First-principles data

beta-trisilicon tetranitride [P6$_{3}$/m], C$_\text{Si}$ center, charge -2, atom: N with 1 C at 1.51 Å and 2 Si at 1.71 to 1.72 Å, 1.5 Å from the defect by DFT-r2SCAN -> ground-state Bader charge of N -1.89 e, defect-induced change in the Bader charge on nitrogen 0.42 e